First-principles data

## BBaS3 [P21/c, monoclinic]
r2SCAN+rVV10 results
density: 2.95 g/cm³
energy above competing phases: 94 meV/atom
cohesive energy: 4.78 eV/atom

## Pb2PtO6 [P42/mnm]
DFT (r2SCAN) results
density: 10.02 g/cm³
energy above competing phases: 38 meV/atom
cohesive energy: 4.00 eV/atom
states at Fermi level: 0.04 per eV per atom

## wurtzite AlSb
r2SCAN+rVV10 results
density: 4.23 g/cm³
energy above competing phases: 7 meV/atom
cohesive energy: 3.50 eV/atom
measured: AlSb (F-43m): density = 4218 kg/m³, or 4.218 g/cm³ (298 K); AlSb (zincblende, F-43m): cohesive energy = 3.3 eV per atom

## Ti2Ge3 [Cmce]
DFT (r2SCAN) results
density: 6.21 g/cm³
energy above competing phases: 124 meV/atom
cohesive energy: 4.61 eV/atom
states at Fermi level: 0.43 per eV per atom

## GaTe2Tl [I4/mcm, tetragonal]
DFT (r2SCAN) results
density: 6.92 g/cm³
energy above competing phases: -68 meV/atom
cohesive energy: 2.82 eV/atom

## tetragonal InTe
r2SCAN+rVV10 results
density: 6.28 g/cm³
energy above competing phases: 67 meV/atom
cohesive energy: 2.95 eV/atom
states at Fermi level: 0.02 per eV per atom
measured: density = 6.29 g/cm³ (tetragonal)

## zinc-blende ZnSe [F-43m]
DFT (r2SCAN) results
density: 5.27 g/cm³
energy above competing phases: -527 meV/atom
cohesive energy: 2.85 eV/atom
measured: density = 5.27 g/cm³ (Irtran 4), cohesive energy = 2.58 eV per atom (bulk 3D crystal)

## O6Sr3W [P21/c, monoclinic]
DFT (r2SCAN) results
density: 6.11 g/cm³
energy above competing phases: 6 meV/atom
cohesive energy: 6.02 eV/atom